Ca2Al3GaSe8 (Pm) by HSE06 hybrid DFT => average distance from the Ca site to its 8 nearest neighbors 3.178 angstrom
Ca₂GeF₈ (C2/m) by r2SCAN meta-GGA => average distance from the Ca site to its 8 nearest neighbors 2.374 angstrom